Simulation summary

With TASK, we obtain for O_i in the interfacial region of Si2N2O on Si(001) (site in a-Si2N2O at 4.4 Å from interface no. 1, coordinated by 2 Si in the 0 state and by 3 Si in the -2 state) (remark: one site in one model; one charge is only metastable; includes a wider rearrangement of the stack; the same calculation in HSE06 missed its lab check) a Fermi energy relative to the Si VBM at which charge states 0 and -1 are equally stable of 2.13 eV.

With HSE06 + one-dimensional multiphonon theory, we obtain for the P_Si–V_Si pair in 4H-SiC (one Si(h) and one Si(k) site, total magnetic moment 3 μB in charge state 0 and 2 μB in charge state -1, metastable configuration for charge -1) (remark: the spin is unsure; other routes probably dominate; such values missed their lab check badly, and real capture can be far faster) a direct multiphonon-emission cross section for valence-band hole capture at 300 K, q = -1 of 8.6e-23 cm², a direct multiphonon-emission cross section for valence-band hole capture at 150 K, q = -1 of 7.9e-23 cm², a direct multiphonon-emission cross section for valence-band hole capture at 450 K, q = -1 of 2e-22 cm², a hole capture coefficient C_p at 300 K by direct multiphonon capture, initial charge state -1 of 7.8e-16 cm³/s and a local Arrhenius activation energy of the cross-section for capturing a hole at charge -1, near 300 K of 0.03 eV.

Calculations on an In atom (with a share of the trapped electrons; neighbours O at 2.23, 2.25, 2.28 and 2.30 Å; nearest metal Zn at 3.10 Å; 1.66 Å from the defect) at an O vacancy with one H 3.3 Å away (charge -1; as H on metal; the missing O was bonded to 3 In and 1 Zn; the metals nearest to the vacant site are In at 1.7 Å, In at 2.1 Å, In at 2.5 Å, In at 2.7 Å and Zn at 3.7 Å) in amorphous In-Ga-Zn oxide (In:Ga:Zn = 3:1:2) with DFT (r2SCAN) (remark: a learned potential made the glass; it may ionize in a larger cell; metals trap two of the electrons, and in HSE06 such forms are almost never as stable as charge +1) yield a Δn_s in the atomic sphere relative to the same atom without the defect of 0.15.

With rev-vdW-DF2, we obtain for substitutional Zr replacing one N atom at a depth of 4.8 Å beneath the N-terminated ε-TaN(10-11) surface (off-site relaxation of Zr) (remark: metastable, as a structure with a displaced host atom lies over 1 eV lower) a h_Zr above the clean-surface top atomic plane of -4.54 angstrom, a Zr displacement from the ideal lattice site of 0.97 angstrom, a closest zirconium–nitrogen contact distance of 2.31 angstrom, a closest zirconium–tantalum contact distance of 2.31 angstrom, a Bader effective charge of Zr of 0.45 e and a maximum host-atom displacement of 0.75 angstrom.

With r2SCAN+rVV10//rev-vdW-DF2, we obtain for atomic F adsorbed on Si-terminated Mo3Si(110) precovered with 17.7 F per nm² (1.35 nm² cell) (remark: the same calculation in rev-vdW-DF2 missed its lab check on clean surfaces; the surface itself rearranges; the layer rearranges into a higher form than its reference, and a lower one may exist) an E_ads (negative if bound) of -3.76 eV and an adsorption energy relative to that on the clean surface (positive = destabilized) of 1.16 eV.

With r2SCAN on HSE06 geometries, we obtain for a Zn_Si center in zinc-blende SiGe (#216) (an ordered alloy, charge -1, spin 1/2, about Cs symmetry, nucleus: Zn with 4 Ge at 2.38 to 2.50 Å, part of the defect, 2.5 Å from the atom with the most spin) (remark: probably depends on the cell's size) a ⁶⁷Zn quadrupolar coupling constant C_Q of 21.7 MHz and a Voronoi atomic spin population ρ of 0.075 electrons.

Calculations on the band of the antisymmetric Si-N stretch of NH bonded to two Si (one mode per cell) at the reacting site after the step N-H* + MoF6 → N-MoF5* + HF on (0001)-oriented β-Si3N4 with 6.0 NH2 and 6.0 NH surface species per nm² (1.5 nm² supercell) with DFT-PBEsol (remark: other bonds also changed, which the equation doesn't show; the product may have lower forms) yield an average length of the stretching bonds of 1.716 angstrom.

With DFT (r2SCAN), we obtain for the Al_Ge–Si_Ge pair in hexagonal GeO2 (charge -1, C1 symmetry, atom: the defect's Si, with 4 O as neighbours) an on-site force constant along the stiffest axis (all other atoms fixed) of 54.0 eV/Å², an on-site force constant along the intermediate principal axis (all other atoms fixed) of 43.7 eV/Å² and a lowest eigenvalue of the single-atom Hessian (all other atoms frozen) of 39.6 eV/Å².

Calculations on the Sc_Hf–Cu_i pair in monoclinic HfO2 (charge -1, spin 1/2, about C1 symmetry, nucleus: Hf with 7 O at 2.09 to 2.30 Å and 1 Cu at 2.58 Å, 2.58 Å from the atom with the most spin) with hybrid DFT (HSE06) (remark: this charge is never the stable one) yield a Voronoi atomic spin population ρ of 0.166 electrons, a spin-up minus spin-down s occupation in the atom's PAW sphere of 0.002 electrons, a p-projected spin magnetization within the atom's PAW sphere of 0.004 electrons and a d-projected spin magnetization within the atom's PAW sphere of 0.147 electrons.

Calculations on the polar Pca2₁ phase of ZrO2 with 6.25 cat.% Lu and compensating vacancies on 1.56% of O sites (polar-phase (111) in-plane lattice, ε_∥ = -2%, this phase in its lowest-energy epitaxial orientation, single quasirandom Zr30Lu2O63 supercell) with DFT (LDA) (remark: not checked against measurements) yield a ΔE vs. polar Pca21 film of -0.7 meV per formula unit.

With hybrid DFT (HSE06), we obtain for a silicon vacancy near the interface between SiO2 and Si0.75Ge0.25(110) strained to the Si lattice (8.5 Å into Si0.75Ge0.25 from interface no. 2, site having 1 Ge and 3 Si atoms as bonding partners) (remark: one site in one model; one charge is only metastable; a nearby site is lower; a lower state of another sort isn't counted; this method missed its lab check) a vertical charge transition level above the Si0.75Ge0.25 VBM (charge +1 → 0) of 0.04 eV, an E(q = 0, geometry of q = +1) − E(q = 0, relaxed geometry) of 0.31 eV and a mass-weighted structural difference between the equilibrium geometries in charge states +1 and 0 of 7.7 amu^½ Å.

With BEEF-vdW on rev-vdW-DF2 geometries, we obtain for an ordered monolayer of the carboxylic acid C11H5F17O2 (R-COOH → RCOO* + ½ H2, R = 1H,1H,2H,2H-perfluorodecyl) on clean nickel (111) surface (packing density 2.75 molecules/nm², 1 per supercell) (remark: not checked against measurements; uncertain by about 0.2 μB) a FM slab spin moment difference, coated minus uncoated of 0.1 μB per molecule.

Calculations on a Ge atom (bonded to 1 F at 1.76 Å, 2 Si at 2.37 to 2.44 Å and 1 Ge at 2.47 Å; bonded to the added F; 1.5 Å into the Si0.25Ge0.75 from the interface) at a Ge dangling bond (backed by two Si and one Ge) with added F (charge 0; 0.6 Å into the Si0.25Ge0.75 from the interface) in a stack of SiO2 on the (001) surface of relaxed Si0.25Ge0.75 with r2SCAN ΔSCF on HSE06 geometries (remark: atoms' shifts narrowly missed their lab check; one small model of the interface; the alloy is an ordered stand-in) yield a Ge 2p binding energy shift with respect to the same atom without the defect of 0.61 eV.

With TASK, we obtain for an interfacial N dangling bond backed by three Ga, with F added, in SiO2 on the polar faces of GaN (1.1 Å deep in GaN, interface 2, N-face (000-1) GaN/SiO2) (remark: one site in one model; a lower structure may be missing; the passivant doesn't stay bonded at the defect; the defect moves or rebonds away from this site; the same calculation in HSE06 missed its lab check) a (0/-1) charge transition level above the VBM of GaN of 1.18 eV and a (-1/-2) charge transition level above the VBM of GaN of 1.73 eV.

With HISS, we obtain for the V_Ga–H_i pair in monoclinic Ga2O3 (Ga site, CN = 4 (O), d_avg = 1.84 Å, M = 1 μB (q = -1), 0 μB (q = -2), metastable at q = -1) a generalised configuration coordinate offset ΔQ between the -1 and -2 charge states of 2.66 amu^½ Å and a maximum atomic displacement between charge states -1 and -2 of 0.15 angstrom.

With a collision-limit estimate on PBE0-D3(BJ), we obtain for the gas-phase reaction Cr(Me-amd)3 → Cr(Me-amd)2 + Me-amd (Me-amd: N,N'-dimethylacetamidinato) (remark: not checked against measurements) a log10 of an upper bound on the high-pressure rate constant in s⁻¹ at 200 °C of -9.0, a log10 of an upper bound on the high-pressure rate constant in s⁻¹ at 300 °C of -3.9 and a log10 of an upper bound on the high-pressure rate constant in s⁻¹ at 400 °C of -0.4.

With DFT-PBEsol, we obtain for an ordered alloy with cadmium at a site fraction x = 1/8 on the indium sublattice of InP (#216) (neutral In7CdP8 supercell, space group F-43m, (111)[11-2] shear, all other stress components relaxed) a Cauchy shear stress at 1.4% shear strain of 0.25 GPa, a Cauchy shear stress at 3.5% shear strain of 0.62 GPa, a Cauchy shear stress at 7% shear strain of 1.20 GPa, a Cauchy shear stress at 10.5% shear strain of 1.74 GPa, a Cauchy shear stress at 14% shear strain of 2.24 GPa and a Cauchy shear stress at 17.5% shear strain of 2.64 GPa.

With RPBE, we obtain for Ge (#194) (hexagonal-diamond structure, in tension along [10-10], other stresses relaxed) (remark: not checked against measurements) an engineering strain at the peak of the tensile stress–strain curve of 20 %.

With rev-vdW-DF2, we obtain for Co(iPr-dad)2 adsorbed on Si-terminated CoSi2(111) precovered with 6.1 H per nm² (1.49 nm² cell, iPr-dad: 1,4-diisopropyl-1,4-diazabutadiene) a Bader charge on the adsorbate (net) of 0.11 e, a ΔΦ_ads of -0.93 eV and a top harmonic vibrational frequency of the adsorbed species of 3087 cm⁻¹.

With HSE06 ΔSCF, we obtain for an O atom (bonded to 1 Ga at 1.85 Å, 1 Zn at 2.02 Å and 2 In at 2.25 to 2.27 Å; 2.3 Å from the defect's centre; 3.2 Å into the amorphous InGaZn4O7 from the interface) at a Zn vacancy with added H (charge -1; 1.4 Å into the amorphous InGaZn4O7 from the interface) in a stack of amorphous HfO2 on an amorphous InGaZn4O7 substrate (remark: atoms' shifts narrowly missed their lab check; one small model of the interface; includes a wider rearrangement of the stack; the passivant doesn't stay bonded at the defect) an O 1s binding energy shift with respect to the same atom without the defect of 0.06 eV.

Calculations on a Nb_Al center in Al3InAs4 (#215) (ordered phase of the alloy) with hybrid DFT (HSE06) yield a lowest value of q among the stable charge states of -1 e.

With binary-encounter-Bethe (BEB) theory on Hartree-Fock orbitals with an ωB97M-V threshold, we obtain for gaseous SiH2(NHtBu)2 (name: bis(tert-butylamino)silane (BTBAS)) (remark: this method missed its lab check) a maximum total electron-impact ionization cross section of 28.9 Å².

With r2SCAN + T-matrix and Boltzmann transport, we obtain for a Ni_In center in InAs (1×10^20 uncharged defects per cm³, each with 3 unpaired electrons) (remark: this method missed its lab check; leaves out scattering by the defect's spin or reorientation; the change in the bonds probably reaches beyond the atoms calculated; the host's gap nearly or wholly closes in this functional) an average inverse relaxation time for phonon-defect scattering at 0.5 THz (mass term only) of 0.015 ns⁻¹, an average inverse relaxation time for phonon-defect scattering at 1 THz (mass term only) of 0.35 ns⁻¹, an average inverse relaxation time for phonon-defect scattering at 1.5 THz (mass term only) of 4.9 ns⁻¹ and an average inverse relaxation time for phonon-defect scattering at 2 THz (mass term only) of 18 ns⁻¹.

Calculations on the polar Pca2₁ phase of HfO2 with 6.25 cat.% Ca and compensating vacancies on 3.12% of O sites ((001) thin film, in-plane biaxial strain -2%, one Hf30Ca2O62 quasirandom supercell, homogeneous ferroelectric switching with the path passing through the tetragonal polymorph) with DFT (r2SCAN) (remark: not checked against measurements) yield a switching barrier E_b of 62.5 meV per formula unit, a ΔE between final and initial polarization states, E_final − E_initial, with dopants kept on their original sites of 50.2 meV per formula unit and a P_s along c (ΔP/2) of 46.8 μC/cm2.